First-principles data

Crystal; Space group; Case; Theory; Remark; Result; experiment
rhombohedral cesium hexafluoroaurate; R-3, No. 148; -3% biaxial strain in the (10-10) plane; r2SCAN; -; cell volume per atom 17.1 Å^3/atom; -
rhombohedral Ca4N2HI; R-3m, No. 166; -; r²SCAN+SOC; -; E_f -1.17 eV atom⁻¹; -
triclinic CuSc3O6; P-1, No. 2; -1.5% biaxial strain in the (010) plane; PBEsol; doubtful; "average electronic part of the relative permittivity 7.197; long-wavelength index of refraction (isotropic average) 2.683"; -
hexagonal Al3NiPtCuZr3; P-6, No. 174; -; PBEsol; without LO-TO splitting; highest phonon wavenumber at q = 0 (without LO–TO splitting) 350 1/cm; -
Ti2TaW5; C2/m; +1.5% biaxial strain in the (001) plane; PET-OMAD-S (machine-learned potential); without LO-TO splitting; highest phonon wavenumber at q = 0 (without LO–TO splitting) 290 1/cm; -
orthorhombic ordered Cd0.5Hg0.25Zn0.25S; Pmm2, No. 25; -; HSE06; without LO-TO splitting; highest phonon wavenumber at q = 0 (without LO–TO splitting) 306 1/cm; -
tetragonal Al2PbS4; I422, No. 97; -; PET-OMat-S (machine-learned potential); without LO-TO splitting; highest phonon wavenumber at q = 0 (without LO–TO splitting) 492 1/cm; -
rhombohedral AlSc2LaN4; R3m, No. 160; on the lattice of YSc2AlN4; PBEsol; -; D(E) averaged from about 0.2 eV below to about 0.2 eV above EF 0.078 states/eV per atom; -
L12 Pd3V; -; +1.5% uniaxial strain along [111]; r2SCAN; "not the ground state; doubtful"; net magnetic moment μ 0.35 μ_B/atom; -
monoclinic ThLi2K2O4; C2/m, No. 12; -2.25% biaxial strain in the (001) plane; HSE06; -; calculated band gap 4.87 eV; -
rock-salt gallium telluride; -; +0.75% biaxial strain in the (001) plane; HSE06; -; min. optical phonon freq. at Γ (imag. as negative) 56.63 1/cm; -
tetragonal Sn2ZnBeAs4; I-4, No. 82; -; r2SCAN; -; cell volume per atom 23.7 Å^3/atom; -
cubic magnesium orthogermanate; Fd-3m, No. 227; -1.5% uniaxial strain along [001]; r2SCAN; -; calculated band gap 4.16 eV; Mg2GeO4 (spinel, Fd-3m): optical gap 5.1 eV (film, spectroscopic ellipsometry)
Cd2MgHg2ZnS6; Cm; -; r2SCAN; -; E_f -0.78 eV atom⁻¹; -
tetragonal MgLiRbS2; I-4m2, No. 119; on the lattice of KLiMgS2; r2SCAN; -; calculated band gap 3.95 eV; -
rhombohedral ordered TiNiGe0.5Si0.5; R3m, No. 160; -; PET-OMat-S (machine-learned potential); -; "min. optical phonon freq. at Γ (imag. as negative) 142.8 1/cm; mean κ_lat (T = 300 K) 19.09 W/m·K; phonon thermal conductivity perpendicular to the c-axis at 300 K 19.78 W/m·K; c-axis lattice thermal conductivity at 300 K 17.70 W/m·K; isotropic average of the lattice thermal conductivity tensor at 300 K in the absence of isotopic disorder 20.62 W/m·K"; -
orthorhombic cesium selenide; Fdd2, No. 43; -; r2SCAN; without LO-TO splitting; highest phonon wavenumber at q = 0 (without LO–TO splitting) 99 1/cm; -
tetragonal Al2CuNiIr2Ti2; P-4m2, No. 115; -; PBEsol; -; E_f -0.72 eV atom⁻¹; -
tetragonal ordered InAs0.6Sb0.4; I-4m2, No. 119; -; PET-OMAD-S+D3(BJ) (machine-learned potential); -; cell volume per atom 29.7 Å^3/atom; -
tetragonal ZnCo2V; P4/mmm, No. 123; -; PBEsol; -; "D(E) averaged from about 0.2 eV below to about 0.2 eV above EF 1.231 states/eV per atom; average Fermi velocity 1.618 10⁵ m/s"; -
rhombohedral SnPb2Cl6; R-3m, No. 166; -; LDA; -; "hole eff. mass (directional harmonic avg.) 1.800 m_0; polycrystalline shear modulus in the Voigt-Reuss-Hill approximation 9.35 GPa; Hill-averaged Young's modulus 24.89 GPa; elastic constant C11 46.74 GPa; elastic constant C12 21.14 GPa"; -
Si3CGe2; I-4m2; -2.4% uniaxial strain along [110]; GFN1-xTB (tight binding); -; cell volume per atom 18.2 Å^3/atom; -
monoclinic AlSbAs2; Cm, No. 8; -; PET-OMAD-S (machine-learned potential); -; cell volume per atom 22.1 Å^3/atom; -
trigonal ordered Cd0.375Zn0.625O; P3m1, No. 156; -; HSE03; -; calculated band gap 1.10 eV; -